With ωB97M-V/C-PCM//B3LYP-D4, we obtain for the aqueous oxidation of the Si-Ge bond of SiH(OH)2-GeH3 (a cluster model of SiGe) by H2O2 (3 further explicit waters, etchant at 1 mol/L, multistep oxidation) (remark: this method missed its lab check; the change with temperature is unreliable; ωB97M-V's barriers for Ge and SiGe are far above those from measured etch rates) a log10 of the Eyring rate per bond in s⁻¹ (80 °C, 1 mol/L of etchant) of -2.0.